* gas-phase reaction MgCp(SMe) → MgCp + SMe: a collision-limit estimate on r2SCAN-D4//PBE0-D3(BJ) (remark: not checked against measurements) upper limit of log10 k∞ (k∞ in s⁻¹) at 200 °C -16.2, upper limit of log10 k∞ (k∞ in s⁻¹) at 300 °C -10.3, upper limit of log10 k∞ (k∞ in s⁻¹) at 400 °C -6.2
* bare β-Si3N4(0001), surface Si atom (bonded to 3 N, and to P of the adsorbate; 0.1 Å below the adsorbate-free surface's top heavy atom) beside reacted PH3 (split into PH2 (on Si) and H (on N)), coverage 0.67 per nm²: PBEsol ΔSCF on r2SCAN+rVV10 geometries (remark: its lab check passed, but had no case like this; the surface is metastable, as it has a lower form; other products may be lower) Si 2p3/2 XPS binding energy referred to the vacuum level of the surface before adsorption and calibrated to a single measured peak 106.02 eV, Si 2p3/2 relative binding energy (substrate line set to zero) -0.71 eV
* amorphous InGaZnO_x (In/Ga/Zn molar ratio 1/1/4), Ga atom (bonded to 4 O; 3.98 Å from the defect) at an O vacancy (charge +2; the missing O was bonded to 1 In, 1 Ga and 1 Zn; nearest metals In at 2.3 Å, Zn at 2.5 Å, Ga at 2.7 Å, In at 3.4 Å and In at 3.5 Å): DFT-r2SCAN (remark: such values missed their lab check; a learned potential made the glass) nuclear quadrupole coupling constant C_Q of ⁷¹Ga 9.6 MHz, quadrupolar asymmetry parameter η$_{Q}$ 0.60
* amorphous InGaO_x (In/Ga = 3/1), In atom (bonded to 5 O; to 6 O without the defect; 3.02 Å from the defect) at an O vacancy (charge 0; the missing O was bonded to 4 In; nearest metals In at 1.9 Å, In at 2.1 Å, In at 2.3 Å, In at 3.0 Å and Ga at 3.2 Å): LAK on r2SCAN geometries (remark: such values missed their lab check, which had only other elements; a learned potential made the glass; it may ionize in a larger cell) quadrupole coupling constant C_Q of ¹¹⁵In -303 MHz
* Mo(C$_{6}$H$_{6}$) adsorbed on the Mo/N-terminated (001) surface of β-Mo$_{2}$N: rev-vdW-DF2 q$_{Bader}$(ads) 0.05 e, Δφ on adsorption at 1.08 nm² per adsorbate -0.32 eV, highest-frequency harmonic mode of the adsorbate 3119 cm-1
* *CH$_{3}$C(CH$_{3}$)OH → *CH$_{3}$C(CH$_{2}$)OH + *H over Ru(0001): optB88-vdW//rev-vdW-DF2 (remark: the same calculation in rev-vdW-DF2 missed its lab check) reaction barrier measured from the adsorbed reactant 0.56 eV
* elemental silicon (Si) (Fd$\bar{3}$m), under uniaxial strain perpendicular to (100), in-plane lattice parameters fixed: DFT-r2SCAN normal stress σ along the in-plane [010] direction at the highest point of the stress-strain curve (σ > 0 in tension) 4.66 GPa, tension-positive in-plane direct stress at right angles to [010] at the highest stress reached 4.66 GPa, d$_{min}$(Si–Si) at peak stress (neighbor pairs of the unstrained lattice) 2.61 Å, max. Si-Si interatomic distance at max. stress (zero-strain neighbor list) 2.61 Å
* the aqueous cleavage of the Si-Si bond of SiH-Si at a corner of a ten-atom cage cut from silicon and capped with H, as on a (111) face (a cluster model of silicon) by water, 3 further explicit waters, in pure water, associative path: PBE0-D3(BJ)/SMD//B3LYP-D4 (remark: this method missed its lab check) Gibbs energy change ΔG for forming the prereaction complex from the separated reactants at 25 °C 19.8 kJ mol⁻¹, relative Gibbs energy of intermediate 1 (adduct, 25 °C, separated reactants = 0) 111.3 kJ mol⁻¹, relative Gibbs energy of TS2 (Si-Si cleavage, 25 °C, separated reactants = 0) 131.2 kJ mol⁻¹, free energy of intermediate 2, with the bond cleaved and a new group on the centre, relative to the isolated reactants at 25 °C 127.9 kJ mol⁻¹, G$_{rel}$ of the product complex (25 °C, reference: infinitely separated reactants) 0.4 kJ mol⁻¹